First-principles data

We ran r2SCAN on Mg6RhIn (R-3m, no. 166) and found that its real part of the dielectric constant at a wavelength of 633 nm is -16 and its dielectric loss factor ε″ at 633 nm wavelength is 24. When Mg4SnBi (C2/m, no. 12) is calculated with r2SCAN, the real part of the dielectric constant at a wavelength of 633 nm is 11 and the dielectric loss factor ε″ at 633 nm wavelength is 12. When LaRhCuGaSn (P4/nmm, no. 129) is calculated with r2SCAN, the real part of the dielectric constant at a wavelength of 633 nm is -1.8 and the dielectric loss factor ε″ at 633 nm wavelength is 20. We ran r2SCAN on BaMn2Ge2 (I4/mmm, no. 139) and found that its real part of the dielectric constant at a wavelength of 633 nm is 10 and its dielectric loss factor ε″ at 633 nm wavelength is 20.